DFT results

| Compound | Space group | System | Functional | Remark | Total magnetic moment per cell [μ_B] | Largest local spin magnetic moment μ$_{spin}$ [μ_B] |
|---|---|---|---|---|---|---|
| CdZn3STe3 | Pmm2 | Sb substituting for Te (next to 2 Cd and 2 Zn), 1 in 12 | r²SCAN+D3(BJ)-ATM | doubtful: the moment doesn't fit the electron count, so bands are partly filled on this k-mesh | 0.778 | 0.193 |
| Ga$_4$In$_2$P$_5$Sb | #8 | neutral vacant In site (next to 4 P), 36-site supercell | r2SCAN meta-GGA | doubtful: the moment doesn't fit the electron count, so bands are partly filled on this k-mesh | 0.558 | 0.076 |
| gadolinium indate | #185 | Cd-for-In substitution, 1 of 6 replaced | DFT (PBEsol) | - | 41 | 6.856 |
| Ba3W2O9 | R-3c | As substituting for W, 1 in 4 | DFT (PBEsol) | - | 1 | 0.134 |
| BaZnP2O7 | P-1 | Rb substituting for Ba, 1 in 4 | r²SCAN+D4 | - | 1 | 0.075 |
| BaMnCO3F2 | P63/m | Sr substituting for Ba, 1 in 6 | LDA+U | - | 30 | 4.620 |
| CaClFeO$_2$ | #12 | Ag-for-Ca substitution, 1 of 6 replaced | r²SCAN+rVV10 | not the ground state | 29 | 3.919 |
| H$_3$O$_2$Rb | #9 | P-for-O substitution (3-fold site), 1 of 12 replaced | MS1 | - | 1 | 0.356 |